DFT results

compound	symmetry	theory	remark	result
Bi$_3$S$_4$Cl	P2$_1$/m	DFT-r2SCAN	without LO-TO splitting	top optical phonon 305 cm⁻¹
PdSiSe	Pca21	DFT-r2SCAN	-	bulk modulus 115 GPa
ZnAu2GeS4	P-4	DFT-r2SCAN	-	shear modulus 6 GPa; Young's modulus 14 GPa
InSb$_2$Se$_2$S$_2$Cl	C2/m	r2SCAN+rVV10	-	density 5.20 g/cm³; energy above competing phases 22 meV/atom; cohesive energy 3.21 eV/atom